DFT results

- Mg2CdPbF8 (#139): DFT (r2SCAN) (remark: doubtful: it includes the strain energy of another functional's geometry) E_mix (ref. MgCdF4 and MgPbF4, both P4/mmm) 15.70 meV per atom